Calculated properties

[DFT-PBEsol] orthorhombic TiVP (No. 59): longitudinal sound velocity v_l (polycrystalline) = 7.500 km/s, transverse wave speed c_T in a polycrystalline solid = 3.899 km/s, Debye temperature from elastic wave velocities = 549.1 K
[DFT-PBEsol] rhombohedral Hf3Ge3N8 (No. 166): longitudinal sound velocity v_l (polycrystalline) = 6.094 km/s, transverse wave speed c_T in a polycrystalline solid = 3.116 km/s, Debye temperature from elastic wave velocities = 458.7 K
[DFT-PBEsol] orthorhombic ScTiB4 (No. 71): longitudinal sound velocity v_l (polycrystalline) = 11.51 km/s, transverse wave speed c_T in a polycrystalline solid = 7.603 km/s, Debye temperature from elastic wave velocities = 1189 K [experimental value: Sc0.5Ti0.5B2 (alloy, P6/mmm): Debye temperature 1060 K (calorimetric)]
[DFT-PBEsol] triclinic ordered SrSe0.5S2.5 (No. 1): longitudinal sound velocity v_l (polycrystalline) = 3.882 km/s, transverse wave speed c_T in a polycrystalline solid = 1.923 km/s, Debye temperature from elastic wave velocities = 221.7 K
[N12] InAl2AsPSb (C2): longitudinal sound velocity v_l (polycrystalline) = 5.051 km/s, transverse wave speed c_T in a polycrystalline solid = 2.807 km/s, Debye temperature from elastic wave velocities = 318.4 K
[DFT-PBEsol] orthorhombic La2PdIrIn4 (No. 38): longitudinal sound velocity v_l (polycrystalline) = 3.674 km/s, transverse wave speed c_T in a polycrystalline solid = 1.764 km/s, Debye temperature from elastic wave velocities = 208.2 K
[DFT-PBEsol] tetragonal Sc6IrRu3Tl2 (No. 107): longitudinal sound velocity v_l (polycrystalline) = 4.605 km/s, transverse wave speed c_T in a polycrystalline solid = 2.507 km/s, Debye temperature from elastic wave velocities = 317.2 K
[DFT-PBEsol] monoclinic Fr2CsK3Br6 (No. 12): longitudinal sound velocity v_l (polycrystalline) = 2.365 km/s, transverse wave speed c_T in a polycrystalline solid = 1.280 km/s, Debye temperature from elastic wave velocities = 123.0 K
[PET-OMat-S (machine-learned potential)] Ni4Mg3In5 (P-43m): longitudinal sound velocity v_l (polycrystalline) = 4.086 km/s, transverse wave speed c_T in a polycrystalline solid = 2.131 km/s, Debye temperature from elastic wave velocities = 263.2 K
[SevenNet-0 (machine-learned potential)] cubic BaCuIn3 (No. 221): longitudinal sound velocity v_l (polycrystalline) = 2.889 km/s, transverse wave speed c_T in a polycrystalline solid = 1.258 km/s, Debye temperature from elastic wave velocities = 138.3 K
[MACE-MPA-0 (machine-learned potential)] cubic LiTiPtIn (No. 216): longitudinal sound velocity v_l (polycrystalline) = 4.744 km/s, transverse wave speed c_T in a polycrystalline solid = 2.487 km/s, Debye temperature from elastic wave velocities = 327.9 K
[SevenNet-0 (machine-learned potential)] cubic Ba3AlO (No. 221): longitudinal sound velocity v_l (polycrystalline) = 3.537 km/s, transverse wave speed c_T in a polycrystalline solid = 1.789 km/s, Debye temperature from elastic wave velocities = 184.0 K
[DFT-PBEsol] Hf3Zr3C (P1): longitudinal sound velocity v_l (polycrystalline) = 4.484 km/s, transverse wave speed c_T in a polycrystalline solid = 2.477 km/s, Debye temperature from elastic wave velocities = 302.8 K
[PET-OMAD-S (machine-learned potential)] rock salt barium oxide: longitudinal sound velocity v_l (polycrystalline) = 4.503 km/s, transverse wave speed c_T in a polycrystalline solid = 2.502 km/s, Debye temperature from elastic wave velocities = 301.1 K [experimental value: longitudinal speed of sound 4.489 km/s (rock salt, 280 K, adiabatic, Hill average of single-crystal constants, ultrasonic pulse), transverse speed of sound 2.436 km/s (rock salt, single crystal, 298 K, Hill average from single-crystal constants, ultrasonic pulse), Debye temperature 291 K (NaCl type, from elastic constants)]
[PET-OMat-S (machine-learned potential)] ErCu4Zn (F-43m): longitudinal sound velocity v_l (polycrystalline) = 4.197 km/s, transverse wave speed c_T in a polycrystalline solid = 2.222 km/s, Debye temperature from elastic wave velocities = 302.3 K
[DFT-PBEsol] SiGe3C4 (P-43m): longitudinal sound velocity v_l (polycrystalline) = 8.758 km/s, transverse wave speed c_T in a polycrystalline solid = 5.478 km/s, Debye temperature from elastic wave velocities = 796.4 K
[PET-OMat-S (machine-learned potential)] cubic KNa2Bi (No. 225), constrained to the KNa2Sb lattice: longitudinal sound velocity v_l (polycrystalline) = 2.997 km/s, transverse wave speed c_T in a polycrystalline solid = 1.729 km/s, Debye temperature from elastic wave velocities = 184.4 K
[DFT-PBEsol] monoclinic Hf2Ti4CN3 (No. 5): longitudinal sound velocity v_l (polycrystalline) = 6.981 km/s, transverse wave speed c_T in a polycrystalline solid = 4.196 km/s, Debye temperature from elastic wave velocities = 598.6 K
[DFT (LDA)] MgCdZn2S3Se (Cm): longitudinal sound velocity v_l (polycrystalline) = 4.909 km/s, transverse wave speed c_T in a polycrystalline solid = 2.389 km/s, Debye temperature from elastic wave velocities = 287.9 K
[hybrid DFT (HSE06)] orthorhombic ordered Hf0.5Ti0.5Ir (No. 74): longitudinal sound velocity v_l (polycrystalline) = 4.601 km/s, transverse wave speed c_T in a polycrystalline solid = 2.262 km/s, Debye temperature from elastic wave velocities = 299.7 K
[PET-OMAD-S (machine-learned potential)] MgHfPt2 (Fm-3m): longitudinal sound velocity v_l (polycrystalline) = 3.778 km/s, transverse wave speed c_T in a polycrystalline solid = 1.592 km/s, Debye temperature from elastic wave velocities = 209.5 K
[PET-OMat-S (machine-learned potential)] monoclinic Ga2Al2PSb2As (No. 5): longitudinal sound velocity v_l (polycrystalline) = 4.874 km/s, transverse wave speed c_T in a polycrystalline solid = 2.830 km/s, Debye temperature from elastic wave velocities = 316.2 K
[DFT-PBEsol] tetragonal Mg2Cu2SnSb (No. 115): longitudinal sound velocity v_l (polycrystalline) = 4.708 km/s, transverse wave speed c_T in a polycrystalline solid = 2.691 km/s, Debye temperature from elastic wave velocities = 331.3 K
[DFT-PBEsol] orthorhombic ordered Ti0.5Zr1.5Ga (No. 42): longitudinal sound velocity v_l (polycrystalline) = 5.334 km/s, transverse wave speed c_T in a polycrystalline solid = 2.903 km/s, Debye temperature from elastic wave velocities = 362.6 K
[DFT-PBEsol] orthorhombic TaRuNiCu (No. 47): longitudinal sound velocity v_l (polycrystalline) = 5.525 km/s, transverse wave speed c_T in a polycrystalline solid = 2.932 km/s, Debye temperature from elastic wave velocities = 414.7 K
[EAM (force field)] cubic Ti2MoAu (No. 225): longitudinal sound velocity v_l (polycrystalline) = 4.604 km/s, transverse wave speed c_T in a polycrystalline solid = 1.978 km/s, Debye temperature from elastic wave velocities = 255.8 K
[DFT-PBEsol] Li2SrSnTe3Se (Cm): longitudinal sound velocity v_l (polycrystalline) = 2.978 km/s, transverse wave speed c_T in a polycrystalline solid = 1.594 km/s, Debye temperature from elastic wave velocities = 172.2 K
[PET-MAD-S 1.6 (machine-learned potential)] monoclinic Sn2GeSi6C (No. 8): longitudinal sound velocity v_l (polycrystalline) = 6.152 km/s, transverse wave speed c_T in a polycrystalline solid = 3.556 km/s, Debye temperature from elastic wave velocities = 427.3 K
[DFT (r2SCAN)] cubic Ca4H3F5 (No. 215): longitudinal sound velocity v_l (polycrystalline) = 6.879 km/s, transverse wave speed c_T in a polycrystalline solid = 3.907 km/s, Debye temperature from elastic wave velocities = 544.2 K
[DFT-PBEsol] cubic HfRuCoSi (No. 216): longitudinal sound velocity v_l (polycrystalline) = 5.293 km/s, transverse wave speed c_T in a polycrystalline solid = 2.432 km/s, Debye temperature from elastic wave velocities = 341.2 K
[vdW-DF2] orthorhombic YScB4 (No. 47), 1/1 SL: longitudinal sound velocity v_l (polycrystalline) = 9.077 km/s, transverse wave speed c_T in a polycrystalline solid = 5.773 km/s, Debye temperature from elastic wave velocities = 838.2 K
[DFT-PBEsol] Y2ZrC2N (C2/m): longitudinal sound velocity v_l (polycrystalline) = 7.281 km/s, transverse wave speed c_T in a polycrystalline solid = 4.251 km/s, Debye temperature from elastic wave velocities = 579.2 K